DFT results

When Ge hopping between interstitial positions in β-gallia (path: the lowest for long-range travel along one line, charge +2) is calculated with HSE06 (remark: a rival form or path lies close; not checked against measurements), the migration volume (positive if pressure raises the barrier) is -2.5 Å³, the slope of the migration barrier with tensile biaxial strain in the (001) plane is 104 meV/% and the slope of the migration barrier with tensile strain under uniaxial stress along [100] is 3 meV/%.

When Co hopping between interstitial positions in baddeleyite-type hafnium dioxide (path: the lowest for long-range travel within one plane, charge 0) is calculated with HSE06 (remark: a rival form or path lies close; not checked against measurements), the migration volume (positive if pressure raises the barrier) is 7.8 Å³.

When Zn migration by the interstitial mechanism in C (space group Fd-3m) (path: the lowest for long-range travel, charge +2) is calculated with r2SCAN (remark: this method missed its lab check), the migration volume (positive if pressure raises the barrier) is 1.3 Å³, the slope of the migration barrier with tensile biaxial strain in the (001) plane is -65 meV/%, the slope of the migration barrier with tensile strain under uniaxial stress along [110] (minimum over orientations) is -145 meV/% and the slope of the migration barrier with tensile strain under uniaxial stress along [110] (maximum over orientations) is 81 meV/%.

When Va_C-mediated N_C diffusion in 3C-carborundum (path: the lowest for long-range travel, charge +1) is calculated with r2SCAN (remark: a rival form or path lies close; not checked against measurements), the migration volume (positive if pressure raises the barrier) is 1.6 Å³, the slope of the migration barrier with tensile biaxial strain in the (001) plane (minimum over orientations) is -218 meV/%, the slope of the migration barrier with tensile biaxial strain in the (001) plane (maximum over orientations) is 317 meV/%, the slope of the migration barrier with tensile strain under uniaxial stress along [110] (minimum over orientations) is -160 meV/% and the slope of the migration barrier with tensile strain under uniaxial stress along [110] (maximum over orientations) is 182 meV/%.